First-principles data

Compound & System & Method & Remark & O 1s XPS binding energy shift (initial-state approximation) referenced to the mean of all O sites in the defect-free film [eV] & Initial-state chemical shift of the O 1s XPS binding energy from the same atom's defect-free value [eV] \\
\hline
low-density amorphous InGaZnO4 (4.75 g/cm³) & O atom (bonded to 1 In, 1 Ga and 1 Zn; 2.82 Å from the defect) at an O vacancy (charge 0; the missing O was bonded to 2 In and 1 Ga; nearest metals In at 1.7 Å, Ga at 1.7 Å, In at 1.8 Å, Zn at 3.4 Å and In at 3.8 Å) & r²SCAN & not checked against measurements; a learned potential made the glass; with the core hole its sign may differ & 0.26 & 0.19 \\
amorphous Ga2O3 (a-Ga2O3) & O atom (bonded to 3 Ga; to 4 Ga without the defect; 3.63 Å from the defect) at interstitial H (charge +1; as a hydroxyl; nearest metals Ga at 2.4 Å, Ga at 2.5 Å, Ga at 3.0 Å, Ga at 3.3 Å and Ga at 3.4 Å) & r²SCAN & not checked against measurements; a learned potential made the glass; without the cell's charged background, about 0.2 eV higher per unit of positive charge; with the core hole its sign may differ & 0.48 & -0.06 \\
amorphous indium gallium zinc oxide with an atomic ratio of In:Ga:Zn = 1:3:2 & O atom (bonded to 2 Ga and 1 Zn; 3.09 Å from the defect) at an O vacancy holding one H (charge -1; as H on metal; the missing O was bonded to 1 Ga and 3 Zn; nearest metals Ga at 1.6 Å, Zn at 1.6 Å, Ga at 2.0 Å, Ga at 3.2 Å and Ga at 3.3 Å) & r²SCAN & not checked against measurements; a learned potential made the glass; it may ionize in a larger cell; metals trap two of the electrons, and in HSE06 such forms are almost never as stable as charge +1; without the cell's charged background, about 0.2 eV higher per unit of positive charge; with the core hole its sign may differ & -0.39 & -0.27 \\
amorphous In-Ga-Zn oxide (In:Ga:Zn = 1:1:4) & O atom (bonded to 1 In and 3 Zn; 3.03 Å from the defect) at an O vacancy (charge +2; the missing O was bonded to 1 Ga and 3 Zn; nearest metals Zn at 1.8 Å, Zn at 2.3 Å, Zn at 2.3 Å, Ga at 2.3 Å and Ga at 3.2 Å) & r²SCAN & not checked against measurements; a learned potential made the glass; includes a lasting rearrangement of the glass; without the cell's charged background, about 0.2 eV higher per unit of positive charge; with the core hole its sign may differ & 0.28 & 0.52 \\
amorphous indium gallium zinc oxide with an atomic ratio of In:Ga:Zn = 5:1:3 & O atom (bonded to 1 In, 1 Ga and 2 Zn; 2.86 Å from the defect) at an O vacancy (charge +2; the missing O was bonded to 2 In, 1 Ga and 1 Zn; nearest metals In at 2.3 Å, In at 2.3 Å, Zn at 2.5 Å, Ga at 2.9 Å and In at 3.3 Å) & r²SCAN & not checked against measurements; a learned potential made the glass; the structure isn't a minimum in HSE06; includes a lasting rearrangement of the glass; without the cell's charged background, about 0.2 eV higher per unit of positive charge; with the core hole its sign may differ & 0.64 & 0.20 \\
amorphous indium gallium zinc oxide with an atomic ratio of In:Ga:Zn = 2:1:1 & O atom (bonded to 3 In and 1 Zn; 2.39 Å from the defect) at an O vacancy holding two H (charge 0; as two H on metals; the missing O was bonded to 4 In; nearest metals In at 1.9 Å, In at 2.4 Å, In at 2.6 Å, In at 3.5 Å and In at 3.6 Å) & r²SCAN & not checked against measurements; a learned potential made the glass; includes a lasting rearrangement of the glass; with the core hole its sign may differ & 0.37 & 0.11 \\
amorphous In-Zn-O with In:Zn = 1:3 & O atom (bonded to 1 In and 3 Zn; 3.61 Å from the defect) (the lower in shift of 2 such) at an O vacancy holding two H (charge +2; as one H on metal and a hydroxyl; the missing O was bonded to 1 In and 3 Zn; nearest metals Zn at 2.0 Å, Zn at 2.3 Å, Zn at 2.4 Å, In at 2.4 Å and Zn at 3.2 Å) & r²SCAN & not checked against measurements; a learned potential made the glass; without the cell's charged background, about 0.2 eV higher per unit of positive charge; with the core hole its sign may differ & 0.07 & 0.50 \\
amorphous indium gallium zinc oxide with an atomic ratio of In:Ga:Zn = 4:1:1 & O atom (bonded to 3 In; 2.48 Å from the defect) at an O vacancy (charge 0; the missing O was bonded to 1 In and 2 Ga; nearest metals Ga at 1.4 Å, In at 1.9 Å, Ga at 2.0 Å, In at 3.5 Å and In at 3.6 Å) & r²SCAN & not checked against measurements; a learned potential made the glass; with the core hole its sign may differ & 0.08 & -0.07 \\
amorphous indium gallium zinc oxide with an atomic ratio of In:Ga:Zn = 3:1:1 & O atom (bonded to 3 In and 1 Zn; 3.23 Å from the defect) at an O vacancy holding two H (charge 0; as two H on metals; the missing O was bonded to 3 In and 1 Ga; nearest metals Ga at 1.8 Å, In at 2.3 Å, In at 2.7 Å, In at 2.7 Å and In at 3.4 Å) & r²SCAN & not checked against measurements; a learned potential made the glass; with the core hole its sign may differ & -0.25 & 0.06 \\
amorphous In-Ga-O with In:Ga = 1:1 & O atom (bonded to 3 In and 1 Ga; 3.01 Å from the defect) at interstitial H (charge +1; as a hydroxyl; nearest metals Ga at 2.4 Å, In at 2.6 Å, Ga at 2.9 Å, In at 3.0 Å and In at 3.2 Å) & r²SCAN & not checked against measurements; a learned potential made the glass; without the cell's charged background, about 0.2 eV higher per unit of positive charge; with the core hole its sign may differ & 0.16 & 0.15 \\
amorphous In2O3 (a-In2O3) & O atom (bonded to 4 In; 3.93 Å from the defect) at an O vacancy holding two H (charge +2; as one H on metal and a hydroxyl; the missing O was bonded to 4 In; nearest metals In at 2.1 Å, In at 2.5 Å, In at 2.8 Å, In at 2.9 Å and In at 3.5 Å) & r²SCAN & not checked against measurements; a learned potential made the glass; without the cell's charged background, about 0.2 eV higher per unit of positive charge; with the core hole its sign may differ & 0.08 & -0.02 \\
amorphous In-Zn-O with In:Zn = 1:5 & O atom (bonded to 3 Zn; 2.86 Å from the defect) at an O vacancy holding one H (charge +1; as H on metal; the missing O was bonded to 4 Zn; nearest metals Zn at 2.0 Å, Zn at 2.1 Å, Zn at 2.2 Å, Zn at 2.6 Å and Zn at 3.6 Å) & r²SCAN & not checked against measurements; a learned potential made the glass; includes a lasting rearrangement of the glass; without the cell's charged background, about 0.2 eV higher per unit of positive charge; with the core hole its sign may differ & -0.45 & 0.29 \\
amorphous indium gallium zinc oxide with an atomic ratio of In:Ga:Zn = 2:3:1 & O atom (neighbours Ga at 1.84 Å (which has 4 O), Ga at 1.84 Å (4 O), Zn at 2.21 Å (4 O); 2.7 Å from the defect) at an O vacancy holding one H (charge +1; as H on metal; the missing O was bonded to 1 In and 2 Ga; nearest metals Ga at 2.0 Å, In at 2.0 Å, Ga at 2.4 Å, Ga at 3.5 Å and Zn at 3.5 Å) & r²SCAN & not checked against measurements; a learned potential made the glass; without the cell's charged background, about 0.2 eV higher per unit of positive charge; with the core hole its sign may differ & -0.18 & 0.38 \\
amorphous In-Zn-O with In:Zn = 1:1 & O atom (bonded to 2 In and 2 Zn; 2.93 Å from the defect) at interstitial H (charge -1; as H on metal; nearest metals Zn at 1.7 Å, Zn at 1.8 Å, In at 2.8 Å, Zn at 2.9 Å and Zn at 3.1 Å) & r²SCAN & not checked against measurements; a learned potential made the glass; usually not the lowest form at this charge; without the cell's charged background, about 0.2 eV higher per unit of positive charge; with the core hole its sign may differ & -0.02 & -0.12 \\
amorphous In-Ga-Zn oxide (In:Ga:Zn = 10:1:1) & O atom (bonded to 2 In and 1 Ga; to 3 In and 1 Ga without the defect; 2.56 Å from the defect) at interstitial H (charge -1; as H on metal; nearest metals In at 1.8 Å, In at 1.9 Å, Ga at 3.1 Å, Ga at 3.3 Å and In at 3.3 Å) & r²SCAN & not checked against measurements; a learned potential made the glass; usually not the lowest form at this charge; includes a lasting rearrangement of the glass; without the cell's charged background, about 0.2 eV higher per unit of positive charge; with the core hole its sign may differ & -0.07 & 0.09 \\
amorphous indium gallium zinc oxide with an atomic ratio of In:Ga:Zn = 3:1:2 & O atom (bonded to 2 In, 1 Ga and 1 Zn; 3.97 Å from the defect) at an O vacancy (charge +2; the missing O was bonded to 4 In; nearest metals In at 2.0 Å, In at 2.3 Å, In at 2.4 Å, In at 2.4 Å and Ga at 3.3 Å) & r²SCAN & not checked against measurements; a learned potential made the glass; includes a lasting rearrangement of the glass; without the cell's charged background, about 0.2 eV higher per unit of positive charge; with the core hole its sign may differ & 0.03 & -0.03 \\
amorphous indium gallium zinc oxide with an atomic ratio of In:Ga:Zn = 2:1:3 & O atom (bonded to 2 Ga and 2 Zn; 2.80 Å from the defect) at interstitial H (charge +1; as a hydroxyl; nearest metals Zn at 2.3 Å, In at 2.3 Å, Zn at 2.4 Å, Ga at 2.7 Å and Zn at 3.0 Å) & r²SCAN & not checked against measurements; a learned potential made the glass; without the cell's charged background, about 0.2 eV higher per unit of positive charge; with the core hole its sign may differ & 0.82 & 0.25 \\